First-principles data

r2SCAN with semicore states predicts that an In atom (bonded to 5 O at 2.00 to 2.18 Å) (the higher in coupling of 2 such) in amorphous In-Ga oxide (In:Ga = 2:1) (defect-free, quenched sample 8) (remark: such values missed their lab check, which had only other elements; a learned potential made the glass) has a quadrupole coupling constant C_Q of ¹¹⁵In of 155 MHz.